{"formula": "MoTeSeF", "sg": "P2/m, No. 10", "case": "periodic 1/1 multilayer", "xc": "HSE06", "remark": "doubtful: the cells may differ in a second way, such as a distortion that only some of them made, so their differences needn't come from the stated change", "electronic density of states near the Fermi level (within about 0.4 eV) [states/eV per atom]": 0.303}
{"formula": "Cu2Ir4TiZr", "sg": "P4/mmm, No. 123", "case": "periodic 1/1 multilayer", "xc": "LDA", "remark": "doubtful: the average over energy may be far from the value at the Fermi level itself, and can even change the other way", "electronic density of states near the Fermi level (within about 0.4 eV) [states/eV per atom]": 0.722}
{"formula": "AlNiCoZrY", "sg": "Pmm2, No. 25", "case": "periodic 1/1 multilayer", "xc": "LDA", "calculated bandgap [eV]": 0.0}
{"formula": "GaNi2SrSi", "sg": "P4/nmm, No. 129", "xc": "AM05", "remark": "doubtful: it includes the strain energy of another functional's geometry", "formation energy per atom [eV atom⁻¹]": -0.5}